Computed values

* amorphous In-Ga-Zn oxide (In:Ga:Zn = 5:1:6), Zn atom (bonded to 4 O; 3.38 Å from the defect) at an O vacancy holding one H (charge +1; as H on metal; the missing O was bonded to 1 In and 3 Zn; nearest metals Zn at 1.8 Å, In at 2.1 Å, Zn at 2.4 Å, Zn at 2.4 Å and In at 3.6 Å): LAK on r²SCAN geometries (remark: such values missed their lab check; a learned potential made the glass) quadrupole coupling C_Q of ⁶⁷Zn 13.5 MHz
* cubic CoSi (No. 198), unsupported nanowire of diameter 0.78 nm with its axis along [100], made, 20-atom Co10Si10 repeat unit, axial transport at 300 K: PBEsol on rescaled r²SCAN geometries (remark: not checked against measurements; functionals differ widely on its moments) ballistic conductance 1.84 G₀, ballistic conductance per cross-sectional area 0.297 ×10¹⁵ S/m², ratio to the bulk's ballistic conductance per area 3.92, ratio to the bulk's conductivity (at the same constant relaxation time) 4.00, share of the ballistic conductance in the majority spin channel 57 %
* α-cristobalite SiO2(101) with 4.9 F per nm², ligand transfer F* + Zn(CH3)2 → CH3* + ZnF(CH3), which hands CH3 to a top Si atom (originally bonded to 3 O and 1 F), 1.63 nm² cell: ωB97M-V//r²SCAN+rVV10 (remark: not checked against measurements) adsorption energy before reaction (negative if bound) -0.36 eV, reaction energy (from the separated reactants to the separated products) 0.23 eV, reaction energy (from the separated reactants to the adsorbed products, before desorption) -0.25 eV, desorption energy of the gaseous product 0.48 eV
* BN (F-43m), S on N's site, charge +1, no free-carrier scattering, 1e20 defects/cm³: PBEsol (partly with r²SCAN force constants) + T-matrix and Boltzmann transport (remark: the same calculation in r2SCAN missed its lab check on dopants that give free carriers; the defect's scattering is probably a little low) mean phonon-defect scattering rate from the force-constant change alone (3 THz) 0.014 ns⁻¹, mean phonon-defect scattering rate from the force-constant change alone (4 THz) 0.048 ns⁻¹, mean phonon-defect scattering rate from the force-constant change alone (6 THz) 0.29 ns⁻¹, mean phonon-defect scattering rate from the force-constant change alone (8 THz) 1.1 ns⁻¹, mean phonon-defect scattering rate from the force-constant change alone (12 THz) 7.1 ns⁻¹, mean phonon-defect scattering rate from the force-constant change alone (16 THz) 36 ns⁻¹
* amorphous indium gallium zinc oxide with an atomic ratio of In:Ga:Zn = 1:3:6, H atom (of a hydroxyl; nearest O at 1.002 and 1.73 Å; its O has Zn at 2.03 Å (which has 4 O), Zn at 2.11 Å (5 O), In at 2.28 Å (5 O)) at interstitial H (charge +1; as a hydroxyl; nearest metals Zn at 2.4 Å, Zn at 2.5 Å, Zn at 2.7 Å, Ga at 2.9 Å and In at 2.9 Å): LAK on r²SCAN geometries (remark: such values missed their lab check, which had only other elements; a learned potential made the glass) quadrupole coupling C_Q of ²H 0.191 MHz, field-gradient asymmetry η 0.05
* InGaZnO4 (P2/m), vacancy of Ga next to a vacancy of O, with its cations ordered, in its lowest form at each charge: HSE06 hybrid DFT (remark: not checked against measurements) change in formation energy at a hydrostatic volume change of -1.5% (charge -1, Fermi level at the valence band top) 44 meV, change in formation energy at a hydrostatic volume change of +1.5% (charge -1, Fermi level at the valence band top) -76 meV, change in formation energy at -2% biaxial strain in the (001) plane (charge -1, Fermi level at the valence band top) 297 meV, change in formation energy at +2% biaxial strain in the (001) plane (charge -1, Fermi level at the valence band top) -394 meV, change in formation energy at -1% strain under uniaxial stress along [100] (charge -1, Fermi level at the valence band top) 37 meV, change in formation energy at +1% strain under uniaxial stress along [100] (charge -1, Fermi level at the valence band top) -45 meV
* Cu_6 on clean RuAl(110), lowest total energy among the structures sampled, no cluster-surface reaction: RPBE (remark: the same calculation in r2SCAN+rVV10 missed its lab check) binding energy per atom against isolated adatoms (positive if bound) 0.27 eV, energy to detach one atom as an isolated adatom 0.42 eV, energy per atom relative to the bulk metal 0.09 eV, binding energy per atom against free atoms (positive if bound) 2.95 eV, energy to split into adsorbed clusters of 4 and 2 atoms 0.58 eV, energy to split into adsorbed clusters of 3 and 3 atoms 0.76 eV
* the reaction CH2C* → CHC* + H* on Si-terminated tetragonal WSi2(112): harmonic transition-state theory on r²SCAN+rVV10//rev-vdW-DF2 (remark: the same calculation in rev-vdW-DF2 missed its lab check on barriers; the surface itself rearranges) log10 of the forward rate constant in s⁻¹ (200 °C) 2.9, log10 of the forward rate constant in s⁻¹ (300 °C) 4.7, log10 of the forward rate constant in s⁻¹ (400 °C) 5.9
* non-crystalline Si3N4 with 4.3 surface NH2 and 4.3 surface NH per square nanometer, reaction [C2H3O2]* + RuCpEt(CO)2 → [C2H3O2]Ru(C5H5)Et(CO)* + CO (RuCpEt(CO)2 = dicarbonyl(cyclopentadienyl)(ethyl)ruthenium) at a full inhibitor layer of acetic acid (bound by AcOH + NH2* → C2H3O2* + NH3; 4.3 per nm²), supercell area of 1.16 nm²: rev-vdW-DF2//r²SCAN+rVV10 (remark: not checked against measurements; its edge-sharing tetrahedra may be unusually reactive; one patch of a glass that a learned potential made; the slab has a lower form) reaction energy (from the separated reactants to the adsorbed products) 1.14 eV
* detachment of CH3C(O)CC(CH3)O from the Mo adatom of Mo(CH3C(O)CC(CH3)O)* on Mo(110), with CH3C(O)CC(CH3)O remaining on the surface: harmonic transition-state theory on RPBE//rev-vdW-DF2 log10 of the forward rate constant in s⁻¹ (200 °C) 6.1, log10 of the forward rate constant in s⁻¹ (300 °C) 7.2, log10 of the forward rate constant in s⁻¹ (400 °C) 8.0, log10 of the backward rate constant in s⁻¹ (300 °C, per site at unit coverages) 4.7
* α-Al2O3 (0001) (hydroxylated, bridging OH: 15.3 nm⁻²), Hf atom (in C12H27HfO3; bonded to 3 O, and to 3 O of the surface) of the adsorbed product of the step O-H* + Hf(OtBu)4 → O-Hf(OtBu)3* + tBuOH, surface coverage 0.73 nm⁻²: HSE06 ΔSCF on r²SCAN+rVV10 geometries (remark: its lab check passed, but had no case like this; its calibration, in a metal, may not carry over; the product may have lower forms; less sure for a transition metal in a compound) core-level Hf 4f7/2 binding energy (from the vacuum level of the adsorbate-free surface, calibrated to one measured line) 19.92 eV
* gaseous Ru(cod), name: (1,5-cyclooctadiene)ruthenium: B2GP-PLYP-D3(BJ)//ωB97X-D3(BJ) (remark: not checked against measurements) vertical ionization energy 6.41 eV, adiabatic ionization energy 6.34 eV
* clean (111) surface of copper, surface Cu atom (bonded to 9 Cu, and to As of the adsorbate; level with the adsorbate-free surface's top heavy atom; one of 3 alike) beside reacted AsCl3 (split into As (on Cu) and 3 × Cl (on Cu)), surface coverage 1.14 nm⁻²: PBEsol ΔSCF on r²SCAN+rVV10 geometries (remark: its lab check passed, but had no case like this; other products may be lower) core-level Cu 2p3/2 binding energy (from the Fermi level, calibrated to one measured line) 932.93 eV, core-level Cu 2p3/2 binding-energy shift (relative to the substrate's own line) 0.12 eV
* interstitial O at the coincidence interface of C54 TiSi2(001) with bcc Ta(110), one solute atom per 1.18 nm², matched at 6:15 surface cells, rotated by 10.7°, Ta strained by 1.6% and 0.2%, with a the shortest axis and c the longest: r2SCAN meta-GGA (remark: this method missed its lab check; an idealized interface, with no sites tried inside the Ta; the conductor would break within itself first) Rice-Wang change in the work of separation per solute atom (negative if embrittling) (solute on the TiSi2 fracture surface) -0.62 eV, change in the work of separation per area (solute on the TiSi2 fracture surface) -0.08 J/m²
* GaN (wurtzite), B content 12.5% of cation sites, zero external stress, random alloy modelled by one Ga42B6N48 SQS: r²SCAN+rVV10 volume per cation site 21.03 Å³, c/a ratio 1.632, mean internal parameter u 0.3766
* ZrO2 in the tetragonal P42/nmc phase with 25% germanium substitution on the cation sublattice, zero external stress, random alloy modelled by one Zr24Ge8O64 SQS: DFT (PBEsol) (remark: the same calculation in r2SCAN+rVV10 missed its lab check; the tetragonal cell is distorted, and is tetragonal only on average) mean static permittivity (at fixed strain) 32.9, lowest principal static permittivity (at fixed strain) 19.2, middle principal static permittivity (at fixed strain) 38.6, highest principal static permittivity (at fixed strain) 41.0
* hydrogen interstitial defect in amorphous In-Ga-Zn oxide of metal composition In:Ga:Zn = 1:3:2, S8 (168-atom structural model): HISS (remark: a learned potential made the glass; the activation energy is too high, to judge by measurements) long-range migration barrier from the deepest site (charge +1) 1.45 eV
* diamond (C), point defect Pt_i, μi = μi(pure element) for every species: HSE06 hybrid DFT (remark: a lower state may be missing; not converged with the cell's size; a hybrid suits this metal reservoir poorly; not checked against measurements) formation energy with Fermi level in mid gap 22.85 eV, most stable charge with Fermi level in mid gap 0.00 e, formation energy with Fermi level at valence band top (charge +1) 20.97 eV, formation energy with Fermi level at valence band top (charge 0) 22.85 eV, formation energy with Fermi level at valence band top (charge -1) 25.78 eV, formation energy with Fermi level at valence band top (charge -2) 30.80 eV
* first TS of Si-N bond scission by HF in aqueous solution (Si(NHSiH3)2(OH)-NHSiH3 cluster model of silicon nitride), 3 further explicit waters, etchant at 1 mol/L, associative path; at this point: Si-F forms: ωB97M-V/SMD//B3LYP-D4 Si-N Wiberg bond order (bond to the leaving group) 0.74, intrinsic atomic orbital charge on the central Si 1.79 e, intrinsic atomic orbital charge on the leaving N -1.19 e, Si-F Wiberg bond order (forming bond) 0.16
* anatase-phase TiO2 in which 1 Al and 1 Ta replace Ti atoms in a cell of 16 formula units, lowest arrangement found, stress-free, space group Pmm2, the ideal anatase cell's axes a ≤ b, single domain at 0 K and fixed strain: r²SCAN+rVV10 with PBEsol's Born charges and ε∞ (remark: this method missed its lab check) mean static permittivity 41.0, static permittivity along a 48.1, static permittivity along b 50.2, static permittivity along c 24.8
* wurtzite GaN with Gd on 8.33% of the cation sites, (0001) film at -3% biaxial strain, one quasi-random Ga44Gd4N48 cell: r²SCAN+rVV10 (remark: not checked against measurements) electromechanical coupling kt² 0.7 %
* gaseous WCp, name: (cyclopentadienyl)tungsten: ωB97M-V//ωB97X-D3(BJ) (remark: not checked against measurements; a ground state's spin is unsure; a structure keeps a stray imaginary mode) vertical ionization energy 6.05 eV, vertical electron affinity 0.75 eV, adiabatic electron affinity 0.80 eV
* Ru(CH2CHCH2)2* + O* -> Ru(CH2CHCH2)(CH2CCH2)* + OH* on Ru (0001): rev-vdW-DF2 (remark: the barrier may be far too high, as the path may not begin at the reactant's lowest pose) C-H distance in the transition state (breaking bond) 1.40 Å, H-O distance in the transition state (forming bond) 1.24 Å, magnitude of the transition state's imaginary frequency (rigid slab) 1489 cm-1, net Bader charge on the adsorbate in the transition state -1.03 e, zero-point correction to the forward barrier -0.15 eV
* NH3-mediated Si–O bond scission in the SiO2 model cluster Si(OH)2F-OSi(OH)3 in water, 1 M etchant, 3 more waters treated explicitly, associative channel: ωB97M-V/SMD//B3LYP-D4 (remark: this method missed its lab check; the change with temperature is unreliable) Gibbs energy barrier at 80 °C (largest rise from the reactants or any minimum reached first) 99.4 kJ/mol, log10 of the Eyring rate per bond in s⁻¹ (80 °C, 1 mol/L of etchant) -1.8
* interstitial H near the a-HfO2/a-InGaZn4O7 interface, amorphous InGaZn4O7 layer, 3.4 Å away from interface 1, bonded to 1 oxygen when the charge is +1 and to 2 zinc when it is -1, Fermi level at the top of the valence band of amorphous InGaZn4O7, with respect to H2 molecules: r2SCAN meta-GGA (remark: one site in one model; not checked against measurements) formation energy (charge +1) -2.01 eV, formation energy (charge -1) 2.86 eV
* amorphous HfO2 with 6.7 OH per nm², reaction [C2H3O2]* + Hf(OtBu)4 → OtBu* + [C2H3O2]Hf(OtBu)3* (Hf(OtBu)4 = tetrakis(tert-butoxo)hafnium) at a full inhibitor layer of acetic acid (bound by AcOH + OH* → C2H3O2* + H2O; 6.7 per nm²), less one molecule per cell,, 1.19 nm² cell: ωB97M-V//r²SCAN+rVV10 (remark: not checked against measurements; from a constrained structure, not a true saddle; one patch of a glass that a learned potential made; other bonds change too) transition-state energy (relative to the separated reactants) 0.24 eV
* bare cubic TaN(100), distorted, N atom (in C2H6N; bonded to 2 C, and to Ta of the surface) of reacted SiMe3(NMe2) (split into C3H9Si (on N) and C2H6N (on Ta)), coverage 0.65 per nm²: PBEsol ΔSCF on r²SCAN+rVV10 geometries (remark: not checked against measurements; the thin slab distorts; the surface is metastable, as it has a lower form; the slab is probably too thin, so it may be 0.4 eV off; other products may be lower) core-level N 1s binding-energy shift (relative to N bonded to 2 C and Si in gaseous SiMe3(NMe2), after adding the adsorbate-free surface's work function) -2.19 eV
* CH2* -> CH* + H* on δ-Ni2Si(100) with Ni termination, in the b < a < c setting: harmonic transition-state theory on RPBE//rev-vdW-DF2 log10 of the forward rate constant in s⁻¹ (200 °C) 4.2, log10 of the forward rate constant in s⁻¹ (300 °C) 5.7, log10 of the forward rate constant in s⁻¹ (400 °C) 6.9, log10 of the backward rate constant in s⁻¹ (300 °C, per site at unit coverages) 8.7
* otherwise H-terminated Si(001)-2×1, band of the symmetric Si-H stretch of SiH3 bonded to Si (one mode per cell) at the reacting site after the step Si2H6(g) → SiH3* + SiH3* (at neighbouring atoms of two dimers in one row (bare Si and bare Ge)), simulation cell of 2.4 nm²: rev-vdW-DF2 (remark: not checked against measurements; the product may have lower forms) infrared intensity (per cell, field normal to the surface) 10 km/mol
* amorphous In-Zn-O with In:Zn = 1:1, O vacancy (charge +1; the missing O was bonded to 1 In and 2 Zn; nearest metals Zn at 1.7 Å, Zn at 2.0 Å, In at 2.4 Å, In at 3.4 Å and Zn at 3.6 Å): HSE06 hybrid DFT (remark: not checked against measurements; a learned potential made the glass; the structure isn't a minimum in HSE06; it may ionize in a larger cell) energy relative to the mean of the two neighbouring charge states (positive if this form is never stable) 0.44 eV
* Heusler LiAg2In (Fm-3m): r2SCAN meta-GGA (remark: not checked against measurements) Fermi surface area summed over both spins 32.1 Å⁻², mean Fermi velocity 13.5 ×10⁵ m/s, density of states at the Fermi level 0.268 states/(eV atom)
* gaseous NiCp, name: (cyclopentadienyl)nickel: B2GP-PLYP-D3(BJ)//ωB97X-D3(BJ) (remark: not checked against measurements) vertical electron affinity 0.64 eV